compound  symmetry  system  theory  remark  result
2H-MoSe2:As (P63/mmc, 6.25% Se-site substitution, [As] = 2.0×10²¹ cm⁻³)  -  bulk layered material, ordered neutral dopants, lattice constants fixed at pristine r2SCAN+rVV10 values, SOC neglected  TASK on r²SCAN+rVV10 geometries  not checked against measurements  Fermi level depth below the valence band maximum (undoped host, rigid-band approximation, same hole concentration) 0.478 eV; DOS at the Fermi level in the rigid-band approximation (undoped host, same hole density) 1.4e+22 per eV per cm³
gas-phase ion-pair formation e⁻ + Hf(NH2)(NMe2) → Hf(NMe2)⁺ + NH2⁻ + e⁻  -  -  B2GP-PLYP-D3(BJ)//ωB97X-D3(BJ)  not checked against measurements  thermochemical threshold at 0 K 9.62 eV
HfH2⁻ formation by electron attachment to gas-phase HfH3 with loss of a neutral hydrogen atom  -  -  PBE0-D3(BJ)//ωB97X-D3(BJ)  not checked against measurements  thermochemical threshold at 0 K 2.53 eV
AuTl2  I4/mcm, No. 140  r2SCAN lattice parameters and atomic positions  HSE06 + Boltzmann transport with a constant mean free path  the same calculation in r2SCAN missed its lab check  apparent carrier concentration from the magnitude of the mean Hall coefficient at 295 K 2.97 ×10²² cm⁻³; Hall mobility per nm of mean free path at 295 K 1.32 cm² V⁻¹ s⁻¹
reaction Ir(EtCp)(cod)* → Ir(cod)* + (EtCp)* on Ir(111) precovered with 0.6 (EtCp) per nm²  -  1.61 nm² cell, cod: 1,5-cyclooctadiene  optB88-vdW//rev-vdW-DF2  the same calculation in rev-vdW-DF2 missed its lab check on clean surfaces' barriers; a lower path, on which other bonds change too, may exist; the saddle is mainly another motion than the bond's breaking  ETS − EIS, with the adsorbed reactant as initial state 1.17 eV
gas-phase dissociative attachment (e + RhF(CO)3 → CO + RhF(CO)2⁻)  -  -  CCSD(T)//ωB97X-D3(BJ)  not checked against measurements  thermochemical threshold at 0 K -0.79 eV
gas-phase reaction RuH2(CO)4 → RuH(CO)4 + H  -  -  a collision-limit estimate on PBE0-D3(BJ)  not checked against measurements  common logarithm of an upper bound on the high-pressure-limit rate constant in s⁻¹ at 200 °C -14.9; common logarithm of an upper bound on the high-pressure-limit rate constant in s⁻¹ at 300 °C -9.3; common logarithm of an upper bound on the high-pressure-limit rate constant in s⁻¹ at 400 °C -5.3
bare Cu(111) slab  -  reaction AlMe2(OiPr) → AlMe(OiPr)* + Me* (AlMe2(OiPr) = isopropoxodimethylaluminium) at a full inhibitor layer of butanethiol (bound by BuSH → C4H9S* + ½ H2; 6.1 per nm²), A = 1.48 nm², P = 10 Pa  transition-state theory on optB88-vdW//r²SCAN+rVV10  not checked against measurements; from a constrained structure, not a true saddle; the inhibitors move aside, over an unknown barrier; with estimated vibrations  log10(k/s⁻¹) from the adsorbed state at 250 °C -34.3
amorphous gallium zinc oxide with an atomic Ga:Zn ratio of 1:2  -  O atom (bonded to 1 Ga and 2 Zn at 1.81 to 1.95 Å) (the higher in coupling of 2 such), pristine structure from quench run 1  r2SCAN  such values missed their lab check; a learned potential made the glass  ¹⁷O C_Q 4.72 MHz; ηQ 0.61
hydroxylated m-ZrO2(-111) surface (4.5 bridging OH/nm²)  -  reaction Hf(NO3)4 → Hf(NO3)3* + NO3*, A = 1.33 nm², P = 10 Pa  transition-state theory on HSE06-D3(BJ)//r²SCAN+rVV10  r2SCAN+rVV10 missed its lab check on sticking probabilities; a higher saddle may lie on the way; includes a rearrangement of the surface; the adsorbed molecule has a nearly broken bond  Arrhenius activation energy Ea with the adsorbed state as initial state, T = 250 °C 0.68 eV; log10(k/s⁻¹) from the adsorbed state at 250 °C 7.3; base-10 logarithm of the per-site forward rate in s⁻¹ at 250 °C, assuming no reverse reaction 4.0
a-Al2O3 (7.2 OH/nm²)  -  O atom (bonded to C, and to Al of the surface; accepting an H bond from O) of intact adsorbed acetylacetone (enol), areal coverage of 0.90 per square nanometer  HSE06 ΔSCF on r²SCAN+rVV10 geometries  not checked against measurements; one small patch, and a learned potential made the glass; the surface is metastable, as it has a lower form  chemical shift ΔEb of the O 1s photoelectron line against C-bonded O in acetylacetone vapour 0.77 eV
Mn segregant at the Ta-terminated Mo(110)/WC-type TaN(0001) coincidence interface  -  Γ = 1/1.05 atoms/nm², 15:14 interface supercell, twisted by 0.4°, TaN lattice strained 1.4% and -0.7%  RPBE  the same calculation in r2SCAN missed its lab check; an idealized interface, with no sites tried inside the TaN  Rice-Wang ΔW_sep per solute, solute retained on the cleaved TaN surface (< 0 embrittling) -0.10 eV
dissociative electron attachment to gas-phase CoOCl2 yielding O⁻ and CoCl2  -  -  B2GP-PLYP-D3(BJ)//ωB97X-D3(BJ)  not checked against measurements  thermochemical threshold at 0 K -0.34 eV
amorphous InGaZnO4 of low density (4.75 g/cm³)  -  Zn atom (bonded to 4 O; 3.73 Å from the defect) at an O vacancy holding one H (charge +1; as H on metal; the missing O was bonded to 2 In and 1 Ga; nearest metals Ga at 1.9 Å, In at 2.1 Å, In at 2.5 Å, Ga at 3.3 Å and In at 3.7 Å)  r2SCAN  such values missed their lab check; a learned potential made the glass  ⁶⁷Zn NQCC (C_Q) -21.7 MHz; ηQ 0.69
intermediate local minimum on the potential energy surface for the gas-phase addition RuOF4 + BH3 → RuH(BH2O)F4  -  singlet, both breaking and forming bonds present  PBE0-D3(BJ)//ωB97X-D3(BJ)  not checked against measurements; spin-contaminated  relative enthalpy at 298 K (vs. separated reactants) -48.9 kJ/mol
amorphous indium gallium oxide with an atomic In:Ga ratio of 1:2  -  In atom (neighbours O at 2.09, 2.15, 2.18 and 2.20 Å; nearest metal Ga at 3.23 Å; 1.9 Å from the defect) with the most spin in its sphere at an O vacancy (charge +1; the missing O was bonded to 1 In and 2 Ga; nearest metals In at 1.9 Å, Ga at 1.9 Å, Ga at 2.3 Å, Ga at 3.1 Å and Ga at 3.7 Å)  HSE06 on r²SCAN geometries  not checked against measurements; a learned potential made the glass; this method's Ga and In couplings were 30 to 70% too small in two measured radicals; the isotropic part lacks core polarization; this form is never the stable one in HSE06  isotropic ¹¹⁵In HFCC 2368 MHz; weakest principal hyperfine coupling to the indium-115 nucleus 2300 MHz; A_mid(¹¹⁵In) (hyperfine principal value of intermediate magnitude) 2304 MHz; largest-magnitude principal value of the ¹¹⁵In hyperfine tensor 2500 MHz
intermediate of the gas-phase reaction HfCpCl3 + Si(NH2)4 → Hf(NH2)Cl3 + Si(NH2)3(cyclo[CHCHCHCHCH])  -  singlet, with both the old and the new bonds; second reactant: a molecular model of an amino group; surface modeled: silicon nitride  PW6B95-D3(BJ)//ωB97X-D3(BJ)  not checked against measurements  relative enthalpy at 298 K (vs. separated reactants) 68.7 kJ/mol
vacancy-compensated Er-doped Pca2₁ HfO2, Er on 6.25% of cation sites and vacancies on 1.56% of O sites  -  zero stress, one Hf30Er2O63 SQS supercell, coherent switching, oxygen moving across the cation planes, Pbcm pathway  r2SCAN  not checked against measurements  ferroelectric switching barrier 176.9 meV per formula unit; energy of the switched state referenced to the as-built state, dopants staying on the same sites 3.0 meV per formula unit; switched charge density along c divided by two (Ps) 68.4 μC cm⁻²
amorphous In-Ga-Zn oxide (In:Ga:Zn = 4:2:3)  -  O atom (bonded to 2 In, 1 Ga and 1 Zn at 1.92 to 2.38 Å), defect-free, quenched sample 6  LAK on r²SCAN geometries  such values missed their lab check; a learned potential made the glass  ¹⁷O C_Q 4.06 MHz
second transition state in the aqueous oxidation of the Si-Si bond of Si(SiH3)(OH)2-SiH3 (a cluster model of silicon) by peracetic acid  -  3 further explicit waters, etchant at 1 mol/L, multistep oxidation; at this point: 2 Si-O bonds form, Si-Si breaks and O-O breaks  ωB97M-V/SMD//B3LYP-D4  -  WBI of the Si–Si bond to the leaving group 0.70; net atomic charge of the silicon centre from intrinsic atomic orbitals 1.14 e; IAO charge q(Si) of the leaving atom 0.39 e; Si-O Wiberg bond order (forming bond) 0.05
one Pt atom on free-standing monolayer 1T-PtSe2 with one Pt vacancy  -  -  HSE06+rVV10 on r²SCAN+rVV10 geometries  not checked against measurements; a trap on the path costs more to leave; from below, a trap on the path costs more to leave  Ea for penetration of the sheet from below, from the landing site 2.46 eV
dried amorphous SiO2, with strained, exposed Si and 1.4 free OH per nm²  -  Al atom (in C4H10Al; bonded to 2 C, and to O of the surface) of reacted AlEt3 (split into C4H10Al (on O) and C2H5 (on Si)), coverage 0.69 per nm²  r²SCAN ΔSCF on r²SCAN+rVV10 geometries  its lab check passed, but had no case like this; one small patch, and a learned potential made the glass; the surface is metastable, as it has a lower form; its calibration, in a metal, may not carry over; other products may be lower  Al 2p3/2 XPS peak position on a binding-energy scale zeroed at the adsorbate-free surface's vacuum level and calibrated with one measured line 79.38 eV
Si3N4 (amorphous, 4.3 F and 4.3 NH per nm² of surface)  -  reaction F* + Hf(NMe2)4 → NMe2* + HfF(NMe2)3 (Hf(NMe2)4 = tetrakis(dimethylamido)hafnium), 1.16 nm² of surface per supercell  ωB97M-V//r²SCAN+rVV10  r2SCAN+rVV10 missed its lab check on barriers; its edge-sharing tetrahedra may be unusually reactive; one patch of a glass that a learned potential made; the slab has a lower form  activation barrier relative to the adsorbed state 0.92 eV; ΔETS (vs. separated reactants) -0.62 eV
bare, unpassivated (110) RuAl  -  surface Ru atom (bonded to 6 Al and 4 Ru, and to 2 C of the adsorbate; 0.2 Å above the adsorbate-free surface's top heavy atom; one of 2 alike) beside intact adsorbed aniline, areal coverage of 1.00 per square nanometer  r²SCAN+rVV10  -  distance from Ru to its nearest bonded Al neighbour 2.56 Å; d_max(Ru–Al) 2.70 Å; shortest Ru-Ru bond distance 2.96 Å; Ru-Ru bond length (max) 3.10 Å; smallest r(Ru–C) to the adsorbed species 2.19 Å; Ru-C bond length to adsorbate (max) 2.29 Å
amorphous In-Ga-Zn-O (In:Ga:Zn = 1:1:2)  -  Zn atom (bonded to 5 O; 2.82 Å from the defect) at interstitial H (charge -1; as a hydroxyl; nearest metals Zn at 2.3 Å, In at 2.5 Å, In at 2.8 Å, Zn at 2.8 Å and Ga at 3.1 Å)  LAK on r²SCAN geometries  such values missed their lab check; a learned potential made the glass; it may ionize in a larger cell; metals trap two of the electrons, and in HSE06 such forms are almost never as stable as charge +1; includes a lasting rearrangement of the glass  ⁶⁷Zn NQCC (C_Q) 16.2 MHz
oxygen vacancy in amorphous In–Ga–Zn–O (In:Ga:Zn = 2:1:2)  -  N = 161 atoms, sample 6, EF − E_CBM = 0, with respect to ½O2  DD-PBE0  a learned potential made the glass; not checked against measurements; the highest saddle's energy is only estimated; corrected for the glass's own relaxation  E_f + Em (lowest formation energy, long-range migration barrier), q = +2 4.04 eV
polar orthorhombic (Pca21) ZrO2 with Mg on 3.12% of the cation sites and compensating vacancies on 1.56% of the O sites  -  (001) film at +2% biaxial strain, one quasi-random Zr31MgO63 cell, single domain, axis 1 the long one and 3 along the polarization as counted from fluorite  r²SCAN+rVV10  not checked against measurements  stiffness matrix element C11 244 GPa; stiffness matrix element C22 349 GPa; stiffness matrix element C33 343 GPa; stiffness matrix element C23 106 GPa; stiffness matrix element C13 70 GPa; stiffness matrix element C12 71 GPa
gaseous Si(CF3)F2  -  name: difluoro(trifluoromethyl)silicon  CCSD(T)//ωB97X-D3(BJ)  not checked against measurements  IE_v 10.19 eV; IP_ad 8.90 eV; EA_v 1.93 eV; vertical detachment energy of the anion 3.49 eV
the reaction AlH(N(CH3)2)2* → Al(N(CH3)2)2* + H* on Al-terminated γ-TiAl(110)  -  -  RPBE//rev-vdW-DF2  -  ETS − EIS, with the adsorbed reactant as initial state 0.29 eV; transition-state energy referenced to the vapor-phase reactant -1.34 eV
gas-phase dissociation Ta(NtBu)(NEtMe)3 → Ta(NtBu)(NEtMe)2 + NEtMe  -  -  PBE0-D3(BJ)//ωB97X-D3(BJ)  not checked against measurements  ΔE_diss(0 K) 3.88 eV
cubic Laves phase Al2La  -  -  r²SCAN with spin–orbit coupling + Boltzmann transport  the same calculation in r2SCAN missed its lab check; the mean free path is too short for Boltzmann transport to be reliable  λ_mfp at 295 K, from ρλ/ρe-ph 3.18 nm; current-weighted electron mean free path at 295 K 3.84 nm
reaction MoO(acac)2(OH)* → MoO(acac)2* + OH* on Mo(321)  -  acac: acetylacetonate  harmonic transition-state theory on RPBE//rev-vdW-DF2  -  lg(k_fwd/s⁻¹) at 200 °C 10.5; lg(k_fwd/s⁻¹) at 300 °C 10.9; lg(k_fwd/s⁻¹) at 400 °C 11.1; log10(k_rev/s⁻¹) at 300 °C, per site at unit coverages 6.1